Simulation summary

formula  case  theory  remark  result
interstitial Al in amorphous La<sub>2</sub>O<sub>3</sub>  charge state q = +3, arithmetic mean over cells  r2SCAN+rVV10 on r2SCAN geometries  not checked against measurements; a learned potential made the glass; may be too low, as a lower state was found; a lower path may be missing  migration barrier over 10 Å from the lowest-energy site 5.84 eV
the gas-phase reaction HfCl4 + SiH3NHSiH3 → Hf(N(SiH3)2)Cl3 + HCl  second reactant: a molecular model of an imide bridge; surface modeled: silicon nitride  CCSD(T)//ωB97X-D3(BJ)  not checked against measurements; another of the model's groups binds in the highest saddle, which may lie too low; its basis overbinds saddles with such heavy atoms, so the barrier is probably too low  enthalpic barrier at 298 K from infinitely separated reactants along the singlet reaction path 55.9 kJ/mol
gaseous WOS  name: oxosulfidotungsten  PBE0-D3(BJ)//ωB97X-D3(BJ)  a ground state's spin is unsure  ΔE<sub>elec</sub>(triplet − singlet) -0.05 eV
asymmetric 26.5° grain boundary (7 -12 4)/(-13 -6 2) (Σ19) in fcc Rh  -  PBEsol + Landauer transport  the same calculation in r2SCAN missed its lab check  specific resistance 0.423 fΩ m²; electron reflection coefficient R (mean), (7 -12 4) side incidence 49.2 %; electron reflection coefficient R (mean), (-13 -6 2) side incidence 50.0 %; Landauer conductance divided by cross-sectional area 1.172 ×10¹⁵ S/m²
a 5-layer stack of MoS2 in AbA BcB AbA BcB AbA stacking  sites lettered from the bottom, anions in capitals  r2SCAN+rVV10  not checked against measurements  E<sub>VBM</sub>(Γ) − E<sub>vac</sub> (top side) -5.486 eV; layer 1 character of the valence-band maximum (bottom layer = 1) 6 %; layer 2 character of the valence-band maximum (bottom layer = 1) 27 %; layer 3 character of the valence-band maximum (bottom layer = 1) 35 %; layer 4 character of the valence-band maximum (bottom layer = 1) 27 %; layer 5 character of the valence-band maximum (bottom layer = 1) 6 %
ion-pair production in the gas phase (e + HfCl<sub>2</sub>(OH)<sub>2</sub> → HfCl<sub>2</sub>(OH)⁺ + OH⁻ + e)  -  CCSD(T)//ωB97X-D3(BJ)  not checked against measurements  0 K thermochemical threshold energy 11.35 eV
Ga dangling bond (backed by three As) with added Cl near the interface of Al2O3 on In0.5Ga0.5As(110)  0.8 Å inside In<sub>0.5</sub>Ga<sub>0.5</sub>As from its lower (110) interface with Al<sub>2</sub>O<sub>3</sub> (interface 2)  HSE06  one site in one model; shallow levels aren't counted; a lower structure may be missing; the passivant also bonds to other atoms; includes a wider rearrangement of the stack  stable charge state for E<sub>F</sub> from E<sub>V</sub> to E<sub>C</sub> in In<sub>0.5</sub>Ga<sub>0.5</sub>As 0.00 e
hydroxylated (-111) face of monoclinic-phase HfO<sub>2</sub> bearing 2.3 terminal and 2.3 bridging OH groups per square nanometer  Hf atom (in C12H14Hf; bonded to 10 C, and to 2 O of the surface) of the adsorbed product of the step O-H* + O-Hf(MeCp)2(OMe)* → (O)2Hf(MeCp)2* + MeOH (earlier: Hf(MeCp)2Me(OMe) binds at O-H and loses Me as CH4), adsorbate coverage of 0.76 per nm²  HSE06 ΔSCF on r2SCAN+rVV10 geometries  its lab check passed, but had no case like this; its calibration, in a metal, may not carry over; the product may have lower forms; less sure for a transition metal in a compound  Hf 4f7/2 XPS binding energy referred to the vacuum level of the surface before adsorption and calibrated to a single measured peak 21.21 eV
amorphous In-Ga mixed oxide with a molar In-to-Ga ratio of 1:2  Ga atom (neighbours O at 1.77, 1.78 and 1.82 Å; nearest metal Ga at 3.20 Å; 2.11 Å from the defect) at an O vacancy (charge +2; the missing O was bonded to 2 In and 1 Ga; nearest metals Ga at 2.1 Å, In at 2.4 Å, In at 2.7 Å, Ga at 3.0 Å and Ga at 3.4 Å)  r²SCAN  not checked against measurements; a learned potential made the glass; without the cell's charged background, about 0.2 eV higher per unit of positive charge; with the core hole its sign may differ  initial-state chemical shift of the Ga 1s binding energy from its mean in the defect-free film 1.08 eV; Ga 1s binding energy shift in the initial-state approximation, relative to the same atom without the defect 1.15 eV
a-InGaZnO (In:Ga:Zn = 4:2:3)  O atom (neighbours In at 2.05 Å (which has 5 O), In at 2.10 Å (5 O), In at 2.11 Å (6 O)), sample 2, generated by quenching, no defect introduced, smeared by 1 eV, energy axis anchored to the peak position measured for ZnO  r2SCAN with a full core hole  such values missed their lab check; a learned potential made the glass  O K-edge onset energy (σ = 0.25 Mb) 531.47 eV; centroid energy of the O K-edge absorption spectrum between 528 and 548 eV 538.29 eV; position of the 1st of 2 absorption peaks at the O K edge 532.9 eV; O K-edge absorption peak energy (2nd of 2 peaks) 536.9 eV
HP-LaPtSn  cell and coordinates from the r²SCAN meta-GGA  LAK + Boltzmann transport with a constant relaxation time  the same calculation in r2SCAN missed its lab check on Hall coefficients for a constant mean free path; the mean Hall coefficient's sign depends on the scattering that is assumed; so anisotropic that a polycrystal's value can lie far from the mean  weak-field ordinary Hall coefficient at 295 K with the magnetic field along the a axis -1.83 ×10⁻¹⁰ m³/C; low-field ordinary Hall coefficient R<sub>H</sub> at 295 K for B ∥ c 7.80 ×10⁻¹⁰ m³/C; orientationally averaged weak-field ordinary Hall coefficient at 295 K 1.38 ×10⁻¹⁰ m³/C
amorphous In-Zn mixed oxide with a molar In-to-Zn ratio of 1:3  O atom (bonded to 1 In and 3 Zn; 3.97 Å from the defect) at interstitial H (charge +1; as a hydroxyl; nearest metals Zn at 2.4 Å, Zn at 2.4 Å, Zn at 2.5 Å, Zn at 2.9 Å and Zn at 2.9 Å)  r²SCAN  such values missed their lab check; a learned potential made the glass  ¹⁷O QCC (C_Q) 1.44 MHz; η<sub>Q</sub> 0.88
low-density amorphous InGaZnO<sub>4</sub> (5.53 g/cm³)  O atom (neighbours Ga at 1.85 Å (which has 4 O), Ga at 1.88 Å (4 O), Ga at 1.93 Å (4 O)), sample 3, generated by quenching, no defect introduced, smeared by 1 eV, energy axis anchored to the peak position measured for ZnO  LAK with a full core hole on r2SCAN geometries  not checked against measurements; a learned potential made the glass  O K-edge absorption cross section at the 1st of 2 peaks 0.86 Mb; oxygen K-edge photoabsorption cross section at peak 2 of 2 1.07 Mb
Ti-doped polar orthorhombic HfO<sub>2</sub> (Pca2₁) with Ti on 12.5% of cation sites  single-domain (001) epitaxial film at -2% in-plane biaxial strain, single Hf<sub>28</sub>Ti<sub>4</sub>O<sub>64</sub> SQS, 1 ∥ long axis, 3 ∥ polarization defined relative to the fluorite phase  r²SCAN  not checked against measurements  C<sub>44</sub> 96 GPa; C<sub>55</sub> 99 GPa; C<sub>66</sub> 150 GPa
two-atom system of uncharged Ne and Cd in free space  lowest-energy state found, with respect to the isolated atoms  scalar-relativistic r2SCAN  not checked against measurements  potential energy of interaction with the atoms 0.2 Å apart 8862.8 eV; potential energy of interaction with the atoms 0.25 Å apart 5451.8 eV; potential energy of interaction with the atoms 0.3 Å apart 3573.2 eV; potential energy of interaction with the atoms 0.35 Å apart 2478.8 eV; potential energy of interaction with the atoms 0.4 Å apart 1786.8 eV; potential energy of interaction with the atoms 0.45 Å apart 1301.4 eV
Si adatom on the Si-terminated (111) surface of B20 RhSi  ideal surface with the energetically preferred termination  RPBE  the same calculation in r2SCAN missed its lab check on pure metals' adatoms; this ideal face wouldn't be stable in equilibrium  migration barrier 0.76 eV; activation energy Q for diffusion, formation plus migration, at exact stoichiometry and 300 °C 1.57 eV
first transition state in the aqueous cleavage of the Si-O bond of Si(CH(CH3)2)(OH)2-OSiH3 (a cluster model of a low-k film or a silane's monolayer) by HF  3 further explicit waters, etchant at 1 mol/L, associative path; at this point: Si-F forms and H transfer  B3LYP-D4/C-PCM  -  Si–O distance to the leaving group 1.704 Å; modulus of the imaginary frequency ω<sub>i</sub> 145 cm-1; silicon–fluorine separation along the forming bond 2.118 Å; angle between the forming bond and the leaving-group bond 173 deg
N at the coincidence interface of Ru(0001) with N-terminated TiN(111)  most stable interstitial configuration, interfacial area of 1.01 nm² per solute, 16:13 surface-cell matching, rotated 13.9°, strains of 0.3% and 0.3% applied to TiN  r²SCAN  not checked against measurements; an idealized interface, with no sites tried inside the TiN  energy change on moving the solute from an interstitial site in bulk Ru to the segregation site -0.33 eV
gas-phase reaction Pt(iPrCp)2 → Pt(iPrCp) + iPrCp  -  PBE0-D3(BJ)  not checked against measurements  enthalpy of bond dissociation at 298 K 327.4 kJ/mol; reaction entropy ΔS<sub>r</sub> (298 K, 1 bar) 234 J/(mol K)
clean (110) facet of W  reaction [C3H8N]* + HfCp(NMe2)3 → NMe2* + [C3H8N]Hf(C5H5)(NMe2)2* (HfCp(NMe2)3 = (cyclopentadienyl)tris(dimethylamido)hafnium) at a full inhibitor layer of trimethylamine (bound by NMe3 → C3H8N* + ½ H2; 3.4 per nm²), 1.48 nm² slab cell, gas phase at 10 Pa  transition-state theory on r2SCAN+rVV10  not checked against measurements; from a constrained structure, not a true saddle; with estimated vibrations  log10 of the pre-exponential factor for the reaction from the adsorbed state in s⁻¹ at 250 °C 8.2; log10 of the rate constant from the adsorbed state in s⁻¹ at 250 °C -22.2
freestanding (111)-oriented ZrO<sub>2</sub> thin film 4 cation layers thick, cut from the ferroelectric orthorhombic Pca2_1 phase  polar axis [001], coverage of 4 H<sub>2</sub>O per 46 Å² on each face, with 1 H⁺ per 46 Å² shifted from the positive face to the negative face  r2SCAN+rVV10  not checked against measurements; some molecules are loosely bound and turn easily; sensitive to the arrangement of H; the k-mesh can miss a band edge  bulk-referenced electron affinity (positive polarization face) 1.89 eV; χ (bulk CBM, P⁻ surface) 1.10 eV
the gas-phase dissociative ionization e⁻ + NiCl2(cod) → NiCl2 + cod⁺ + 2 e⁻  cod: 1,5-cyclooctadiene  B2GP-PLYP-D3(BJ)//ωB97X-D3(BJ)  not checked against measurements  0 K thermochemical threshold energy 9.82 eV
gas-phase reaction Al(CH3CH(CH3)O)(CH3)2 + Si(NH2)(OSiH3)3 → Al(CH3)2(NH2) + Si(OSiH3)3(OCH(CH3)2)  second reactant: a molecular model of an amino group on oxide; surface modeled: silicon oxynitride  PBE0-D3(BJ)//ωB97X-D3(BJ)  not checked against measurements  singlet TS enthalpy at 298 K with respect to the isolated reactants (step 1 of 2) -97.5 kJ/mol
CoH(PF<sub>3</sub>)<sub>3</sub>/CoSi<sub>2</sub>(111) (Si-terminated)  -  rev-vdW-DF2  -  smallest bond length between Co of the adsorbate and Si of the surface 2.58 Å; shortest bond between an Co atom of the adsorbate and an Co atom of the surface 2.64 Å; smallest bond length between H of the adsorbate and Co of the surface 1.70 Å; adsorbate Co–P bond length 2.10 Å; largest F-P bond length inside the adsorbate 1.59 Å; adsorbate Co–H bond length 1.65 Å